orthorhombic BaCa$_{2}$Sn(001) (Cmcm), thickness t = 18.0 Å | r2SCAN+SOC | surface energy per unit area 0.6 J m⁻²
monoclinic Ir$_{7}$Rh$_{3}$(010) (C2/m), thickness t = 5.7 Å | DFT (r2SCAN) | surface energy per unit area 3.0 J m⁻²
orthorhombic Ti$_{3}$Ru(010) (Cmcm), thickness t = 13.3 Å | HSE12s (remark: doubtful: it includes the strain energy of another functional's geometry) | surface energy per unit area 2.1 J m⁻²
CaPt3Si (I4mm), (100) surface, 4.0 Å film | N12 (remark: doubtful: it includes the strain energy of another functional's geometry) | surface energy per unit area 1.3 J m⁻²
tetragonal LaPdGeP(100) (P4/nmm), thickness t = 6.2 Å | HSE12s (remark: doubtful: it includes the strain energy of another functional's geometry) | surface energy per unit area 1.2 J m⁻²
cubic ZrRuFeSn(110) (F$\bar{4}$3m), thickness t = 4.4 Å | r2SCAN+rVV10 (remark: doubtful: it includes the strain energy of another functional's geometry) | surface energy per unit area 1.8 J m⁻²
Pb3SSe2 (P21/m), (010) surface, 4.3 Å film | TPSS (remark: doubtful: it includes the strain energy of another functional's geometry) | surface energy per unit area 0.2 J m⁻²
triclinic RuP$_{3}$(001) (P$\bar{1}$), thickness t = 3.6 Å | hybrid DFT (HSE06) (remark: doubtful: it includes the strain energy of another functional's geometry) | surface energy per unit area 1.6 J m⁻²
orthorhombic Ni$_{5}$Si$_{2}$(010) (Cccm), thickness t = 11.0 Å | PET-OMat-S (machine-learned potential) | surface energy per unit area 2.1 J m⁻²
tetragonal CaCu$_{4}$Zn$_{4}$(101) (I4/m), thickness t = 7.6 Å | PBEsol+D3(BJ) (remark: doubtful: it includes the strain energy of another functional's geometry) | surface energy per unit area 1.7 J m⁻²
VAu3 (P4/nmm), (100) surface, 9.3 Å film | BEEF-vdW (remark: doubtful: it includes the strain energy of another functional's geometry) | surface energy per unit area 1.0 J m⁻²
ThCl4 (I41/a), (100) surface, 12.9 Å film | hybrid DFT (HSE06) | surface energy per unit area 0.1 J m⁻²
tetragonal YIr$_{4}$Ga$_{6}$(001) (I$\bar{4}$2m), thickness t = 4.6 Å | DFT (LDA) (remark: doubtful: it includes the strain energy of another functional's geometry) | surface energy per unit area 2.0 J m⁻²
NbRhPt3 (Cmcm), (001) surface, 7.7 Å film | PET-OMat-S (machine-learned potential) | surface energy per unit area 2.3 J m⁻²
Sc6ZnBi2 (P-62m), (10-10) surface, 6.7 Å film | DFT (LDA) (remark: doubtful: it includes the strain energy of another functional's geometry) | surface energy per unit area 1.2 J m⁻²
tetragonal HfTi$_{2}$C$_{2}$N(110) (I4mm), thickness t = 8.8 Å | DFT (r2SCAN) | surface energy per unit area 1.5 J m⁻²
α-Ti (P63/mmc), (10-11) surface, 6.6 Å film | DFT-PBEsol | surface energy per unit area 2.1 J m⁻²; vs measured: Ti (P63/mmc): mean surface energy = 1.7 J/m²
tetragonal MoFe$_{4}$(110) (I4/m), thickness t = 13.5 Å | DFT-PBEsol | surface energy per unit area 3.2 J m⁻²
CoPd2Ni4 (R3m), (11-20) surface, 5.1 Å film | EAM (force field) | surface energy per unit area 1.8 J m⁻²
cubic AuZnGe(110) (F$\bar{4}$3m), thickness t = 8.6 Å | DFT-PBEsol | surface energy per unit area 0.9 J m⁻²
orthorhombic KCO$_{2}$H(100) (Cmcm), thickness t = 5.8 Å | DFT (r2SCAN) | surface energy per unit area 0.3 J m⁻²
WMo2AlN4 (P3m1), (11-20) surface, 7.4 Å film | r2SCAN+SOC (remark: doubtful: it includes the strain energy of another functional's geometry) | surface energy per unit area 1.4 J m⁻²
tetragonal UCuAs$_{2}$(100) (P4/nmm), thickness t = 5.9 Å | DFT (LDA) (remark: doubtful: it includes the strain energy of another functional's geometry) | surface energy per unit area 1.6 J m⁻²
CaMgIn (Pnma), (001) surface, 13.1 Å film | r2SCAN+SOC (remark: doubtful: it includes the strain energy of another functional's geometry) | surface energy per unit area 0.8 J m⁻²